r2SCAN+rVV10 run on ReTiTe₄ [Pmmn, No. 59] finished: computed band gap = 0.00 eV
r²SCAN run on Bi2InS4I [C2/m] finished: computed band gap = 1.63 eV